Computed values

When an aluminum substitutional on germanium in Ge2 Hf3 (P4/mbm) (1 in 12) is calculated with LAK (remark: doubtful: it includes the strain energy of another functional's geometry), the substitution energy is 0.66 eV.
When Ga substituting for Sn in Pb2SnSe2Te (C2/m) (1 in 5) is calculated with GGA-PBE, the substitution energy is 0.35 eV.
When I substituting for Te (4-fold site) in NaAlTe2 (Amm2) (1 in 18) is calculated with SevenNet-l3i5 (machine-learned potential) (remark: doubtful: it includes the strain energy of another functional's geometry), the substitution energy is -0.04 eV.
When an aluminum substitutional on nickel (next to 3 As and 3 Se) in As3 Ni4 Se5 (R3) (1 in 8) is calculated with PET-OMat-S (machine-learned potential), the substitution energy is 0.00 eV.